Computed values

Q: What does mBEEF give for a sheet of TiSnPt2Se8 (No. 8) (2 layers)?
A: The ionisation energy is 5.77 eV.

Q: What does TASK give for a Mg3MoN4(100) slab (No. 12) (9.0 Å film)?
A: The ionisation energy is 4.67 eV.

Task: estimate the PBEsol result for a KInS(001) slab (No. 63) (9.0 Å film).
Answer: ionisation energy 3.85 eV

Q: What does LDA give for the (010) surface of Ga2Al2NP3 (Cm) (3.7 Å film)?
A: The ionisation energy is 6.03 eV.

Q: What does PBEsol give for a HgZn4STe4(100) slab (No. 44) (4.3 Å film)?
A: The ionisation energy is 5.44 eV.

Q: What does r²SCAN give for a Hg3S2Se(010) slab (No. 9) (19.0 Å film)?
A: The ionisation energy is 5.62 eV.

Q: What does PBEsol give for a TiGeO4(110) slab (No. 12) (10.5 Å film)?
A: The ionisation energy is 7.54 eV.

Q: What does rev-vdW-DF2 give for a sheet of γ-PdCl2 (No. 14) (1 layer)?
A: The ionisation energy is 6.48 eV.

Q: What does vdW-DF2 give for a FrScSe2(11-20) slab (No. 194) (10.0 Å film)?
A: The ionisation energy is 4.06 eV.

Task: estimate the HSE06 result for the (001) surface of Ba2CoN2 (I4/mmm) (12.7 Å film).
Answer: ionisation energy 1.79 eV

Q: What does EV93 give for a CdInPSe(11-20) slab (No. 160) (4.2 Å film)?
A: The ionisation energy is 5.28 eV.

Q: What does HSE06+D3(BJ) give for a sheet of In2Ga4Te5Se (No. 8) (2 layers) (remark: doubtful)?
A: The ionisation energy is 5.35 eV.